Calculated properties

Task: estimate the r2SCAN+rVV10 result for ordered PbSe0.25Te0.75 (R-3m, No. 166).
Answer: calculated E_g^dir 0.956 eV

Q: What does PBE0 give for ordered In0.2Ga0.8Sb (R3m, No. 160) (+2.4% equibiaxial strain in (0001)) (remark: doubtful)?
A: The calculated E_g^dir is 0.667 eV.

Task: estimate the r2SCAN meta-GGA result for stannite copper zinc silicon selenide.
Answer: calculated E_g^dir 0.798 eV
As measured, Cu2ZnSiSe4 (wurtz-stannite, Pmn21) has a smallest direct gap of 2.35 eV (300 K).

Q: What does HSE06 hybrid DFT give for ordered AlP0.5Sb0.5 (R3m, No. 160) (-1.5% equibiaxial strain in (10-10))?
A: The calculated E_g^dir is 0.995 eV.

Task: estimate the DD-RSH-CAM result for AlAuS2 (P42/m, No. 84).
Answer: calculated E_g^dir 5.396 eV

Task: estimate the r2SCAN meta-GGA result for tetragonal SiS2 (I-42d) (+1.6% biaxial strain in the (110) plane).
Answer: calculated E_g^dir 3.717 eV

Q: What does r2SCAN+D4 give for matlockite-type BaFCl (P4/nmm, No. 129) ([001], [110] shear strain component = +2.4%)?
A: The calculated E_g^dir is 5.913 eV.

Q: What does HSE06 hybrid DFT give for NbCsNa2O4 (I-42m, No. 121)?
A: The calculated E_g^dir is 5.441 eV.